At the optB88-vdW//rev-vdW-DF2 level, the reaction Si3H8* → SiH3SiH2* + SiH3* on Co/Si-terminated CoSi(100) precovered with 2.6 acac per nm² (1.56 nm² cell, acac: acetylacetonate) (remark: not checked against measurements; an adsorbate has partly split; it may split as it lands) shows a reaction energy with each species adsorbed separately of 0.33 eV.
At the r2SCAN+rVV10 level, the etch step (*Si)2(*SiH)SiH + OH(g) → (*Si)2(*SiH)Si• + H2O(g) (OH• taking H) on dimerized Si(100)-(2×1) with one terminal Si-H bond per dimer atom (supercell cross-section 1.18 nm²) (remark: not checked against measurements) shows a reaction energy ΔE_r (free reactants → free products) of -1.75 eV, an E(adsorbed products) − E(separated reactants) of -2.01 eV and a desorption energy E_des of the volatile product of 0.26 eV.
According to optB88-vdW//rev-vdW-DF2, HCO(ads) → CH(ads) + O(ads) on Ni-terminated δ-Ni2Si(100) (axes b < a < c), Si-precovered at 15.3 nm⁻² (cell cross-section 1.05 nm^2) (remark: not checked against measurements) has a reaction energy with each species adsorbed separately of -1.99 eV.
At the r2SCAN+rVV10//rev-vdW-DF2 level, the elementary step CHCHCHC* → CHCHCC* + H* on the Al/Cu-terminated η2-CuAl(001) surface, with cell axes ordered b < c < a (remark: not checked against measurements) shows a reaction energy with each species adsorbed separately of 0.81 eV.
At the RPBE//rev-vdW-DF2 level, SiH3SiH2SiH2(ads) → SiH3SiH2(ads) + SiH2(ads) on mixed-terminated (Si/Ti) Ti5Si3(0001) (remark: not checked against measurements; the program warned about an electronic state; an adsorbate has partly split) shows a reaction energy with each species adsorbed separately of -0.72 eV.
At the rev-vdW-DF2 level, loss of one F atom from adsorbed SiF2N(CH3)2 to the surface, forming SiFN(CH3)2* and F*, on Si-terminated Mo5Si3(110) (remark: not checked against measurements) shows a reaction energy with each species adsorbed separately of 0.48 eV.
According to rev-vdW-DF2, the Ni(CO)4 + O → Ni(CO)3 + CO2 reaction with all species adsorbed on Ni(111) (remark: this method puts whole depositions too far uphill) has a reaction energy with each species adsorbed separately of -0.02 eV.
According to rev-vdW-DF2, the surface step Mo(OH)Cl4* + H* → MoCl4* + H2O* on the Mo/Si-terminated (110) surface of tetragonal MoSi2 (remark: this method puts whole depositions too far uphill) has a reaction energy with each species adsorbed separately of 0.02 eV.
At the RPBE//rev-vdW-DF2 level, SiBr3N(CH3)2* → SiBr2N(CH3)2* + Br* on Si-terminated ZrSi2(021) (c < a < b) (remark: not checked against measurements) shows a reaction energy with each species adsorbed separately of -1.22 eV.
According to r2SCAN+rVV10, the reaction OH* → O* + H* (decomposition of an adsorbed fragment; the group's H moves to a surface N atom that is three or more bonds from its site, and its O atom bonds to a surface In atom that is two bonds from its site) at two bonded surface atoms (In-OH and N-H) on otherwise clean InN(10-10) (1.61 nm² cell) (remark: not checked against measurements) has a reaction energy of 0.24 eV and a reaction energy to the product at the most stable site found of -0.18 eV.
According to RPBE//rev-vdW-DF2, scission of surface-bound CHCC into surface-bound CHC and a carbon adatom on the Al termination of NiAl(100) (remark: not checked against measurements) has a reaction energy with each species adsorbed separately of 0.04 eV.
At the r2SCAN+rVV10//rev-vdW-DF2 level, the reaction cod* → cyclo[CCH2CH2CHCHCH2CH2CH]* + H* on Al/Cu-terminated θ-CuAl2(101) (cod: 1,5-cyclooctadiene) (remark: not checked against measurements) shows a reaction energy with each species adsorbed separately of -0.38 eV.
At the r2SCAN+rVV10//rev-vdW-DF2 level, the reaction CH3OH* → CH3O* + H* on Mo(110) precovered with 2.9 (CH3)3CN per nm² (1.75 nm² cell) (remark: not checked against measurements) shows a reaction energy with each species adsorbed separately of -1.86 eV.
According to RPBE//rev-vdW-DF2, CH3OH* → CH2OH* + H* on Rh(111) already carrying 11.9 × 10¹⁴ F adatoms/cm² (cell cross-section 1.01 nm^2) (remark: not checked against measurements; includes a transfer of charge that depends on the cell, and is probably overstated) has a reaction energy with each species adsorbed separately of 0.21 eV.
According to optB88-vdW//rev-vdW-DF2, the CH2CCH(CH2)O + O → CH2CH(O)CCH + OH reaction with all species adsorbed on Ir(100) (remark: not checked against measurements) has a reaction energy with each species adsorbed separately of -0.29 eV.
At the r2SCAN+rVV10//rev-vdW-DF2 level, the reaction SiCl2N(CH3)2* → SiClN(CH3)2* + Cl* on Si-terminated HfSi(210) (axes b < c < a) (remark: not checked against measurements) shows a reaction energy with each species adsorbed separately of -0.42 eV.
At the PBE0-D3(BJ) on r2SCAN+rVV10 geometries level, the reaction Si-Si + NH3 → Si-NH2 + H-Si of one molecule with one Si-Si bond in a-SiOₓ (x = 1.75, Si40O70 model) (cleaving one typical 2.31 Å bond, attacked Si center with 3 O and 1 Si ligands, leaving Si with 3 O and 1 Si, angles to the bond at the leaving atom 104°, 112° and 113°) (remark: the same calculation in r2SCAN+rVV10 missed its lab check on reaction energies; the glass is a bond-switching model) shows a ΔE_r with respect to the isolated gas molecule and the empty glass host (exothermic if < 0) of 0.55 eV.
At the rev-vdW-DF2//r2SCAN+rVV10 level, the ligand transfer F* + BCl3 → Cl* + BFCl2, which hands Cl to a top Sc atom (originally bonded to 5 F; already with 1 Cl in place of as many F) on ScF3(100) surface at its five-coordinated site (1.62 nm^2 surface supercell) (remark: not checked against measurements; other bonds change too) shows a reaction energy to the adsorbed products, referenced to the separated reactants, excluding desorption of -0.29 eV.
At the HSE06-D3(BJ)//r2SCAN+rVV10 level, the reaction H* + H* → H2(g) (recombinative desorption) at two neighbouring rebonded atoms at a step's foot (Si-H and Ge-H) on otherwise Cl-covered Si(001)-2×1 with rebonded SB steps (4.73 nm² cell) (remark: not checked against measurements) shows a reaction energy to the separated products of 2.05 eV, a ΔE_rxn (adsorbed products, before desorption) of 1.97 eV and a desorption energy of the gas-phase product of 0.09 eV.
According to RPBE//rev-vdW-DF2, the elementary step CH3CH2OH* ⟶ CH2CH2OH* + H* on a Ru(0001) surface precovered with 1,5-cyclooctadiene at 1.3 nm⁻² (1.59 nm² cell, cod: 1,5-cyclooctadiene) (remark: not checked against measurements) has a reaction energy with each species adsorbed separately of 0.22 eV.
According to RPBE//r2SCAN+rVV10, the reaction O2 → O* + O* (dissociative adsorption) on Al(111) clean surface (periodic surface cell, 1.10 nm²) (remark: not checked against measurements) has a reaction energy ΔE, separated reactants → product of -7.39 eV and an energy of the product at the best site found, relative to the separated reactants of -8.05 eV.
At the optB88-vdW//rev-vdW-DF2 level, CH3Cl(a) → CH3(a) + Cl(a) on HfN(100)-Hf/N (remark: not checked against measurements) shows a reaction energy with each species adsorbed separately of -2.95 eV.
At the r2SCAN on r2SCAN+rVV10 geometries level, the reaction Sc-O + HF → Sc-F + H-O of one molecule with one Sc-O bond in amorphous Sc2O3 network (at one 2.45 Å bond picked as typical, with the attacked Sc bonded to 7 O, and the leaving O to 5 Sc at angles of 89°, 89°, 92° and 155° to the bond) (remark: the same calculation in r2SCAN+rVV10 missed its lab check on reaction energies; a learned potential made the glass; other bonds change too; the search is unsure in glasses with a metal; the molecule falls apart with no barrier; the attacked bond doesn't fully break) shows a ΔE_r with respect to the isolated gas molecule and the empty glass host (exothermic if < 0) of 0.11 eV.
According to optB88-vdW//rev-vdW-DF2, the elementary step Al(CH3)2Cl* → Al(CH3)2* + Cl* on the Al-terminated (110) surface of Al3Ta at a preadsorbed Al coverage of 17.2 nm⁻² (cell cross-section 1.4 nm^2) (remark: this method puts whole depositions too far uphill) has a reaction energy with each species adsorbed separately of 0.11 eV.
According to HSE06-D3(BJ)//r2SCAN+rVV10 with a ωB97M-V cluster correction, the etch step (*Ge)Ge(OH)3 + H2O(g) + NH3(g) → *GeH + Ge(OH)4(g) + NH3(g) (H2O breaking the last Ge-Ge back bond, with NH3 as the proton's relay; once the site has reacted with 2 H2O) on slab of Ge(110) whose top-layer atoms are each capped with one H (supercell cross-section 1.36 nm²) (remark: not checked against measurements; may include the relief of strain in an etched pit) has a reaction energy ΔE_r (free reactants → free products) of -0.81 eV, an E(adsorbed products) − E(separated reactants) of -1.41 eV and an energy to remove the two co-adsorbed product molecules to the gas phase of 0.60 eV.
At the RPBE//rev-vdW-DF2 level, the reaction Co(CH2CHCH2)(CO)2* → Co(CO)2* + CH2CHCH2* on Co/Si-terminated CoSi2(110) (remark: this method puts whole depositions too far uphill) shows a reaction energy with each species adsorbed separately of -0.35 eV.
According to HSE06-D3(BJ)//r2SCAN+rVV10, the reaction O-H* + (O)2SiH(NMe2)* → (O)3SiH* + HNMe2 (later ligand exchange; following O-H* + SiH(NMe2)3 → O-SiH(NMe2)2* + HNMe2 and then O-H* + O-SiH(NMe2)2* → (O)2SiH(NMe2)* + HNMe2; the grafted Si is bonded to two O of the surface) on hydroxylated α-Al2O3 (0001) with a bridging OH density of 15.3 nm⁻² (slab area 1.37 nm² per cell) (remark: not checked against measurements; the by-product is still bonded) has a reaction energy with the products still adsorbed of -0.06 eV and an E_des of the gas-phase product of 0.57 eV.
At the r2SCAN+rVV10 level, the reaction As-As + HF → As-F + H-As of one molecule with one As-As bond in amorphous As2Se3 network (mean from a sample of 3 typical bonds) (remark: this method missed its lab check on reaction energies; a learned potential made the glass) shows a ΔE_r with respect to the isolated gas molecule and the empty glass host (exothermic if < 0) of 0.58 eV.
At the PBE0-D3(BJ) on r2SCAN+rVV10 geometries level, the reaction Si-H + H2 → Si-H + H2 of one molecule with one Si-H bond in silicon-rich amorphous SiN:H containing 13 at.% hydrogen (modeled as Si52N56H16) (typical bond, 1.49 Å, Si bonded to 1 H, 1 N, 2 Si, leaving H bonded to 1 Si) (remark: the same calculation in r2SCAN+rVV10 missed its lab check on reaction energies; the glass is a bond-switching model; an exchange, so it measures only a rearrangement of the glass) shows an energy of reaction (referenced to the free gas and pristine glass, with the byproduct desorbed to the gas phase, negative when favorable) of 0.00 eV.
At the RPBE//r2SCAN+rVV10 level, the etch step (*Cl)2(*O)TiCl2 → the surface without it + TiCl4(g) (TiCl4 leaving; once the site has reacted with 4 HCl) on bare anatase TiO2 (001) slab (1.28 nm^2 surface supercell) (remark: not checked against measurements; it's only for a move to another site; the surface is metastable, as it has a lower form) shows a surface reaction energy before product desorption of 0.67 eV.
At the r2SCAN+rVV10//rev-vdW-DF2 level, the reaction ZrCl2* + H* → ZrCl* + HCl* on Al-terminated D023-ZrAl3(110) (remark: this method puts whole depositions too far uphill) shows a reaction energy with each species adsorbed separately of 2.09 eV.
At the rev-vdW-DF2//r2SCAN+rVV10 level, the reaction SiH4 → SiH3* + H* (dissociative adsorption) on Ta(110) clean surface (periodic surface cell, 1.23 nm²) (remark: not checked against measurements; other bonds change too) shows a reaction energy ΔE, separated reactants → product of -3.67 eV.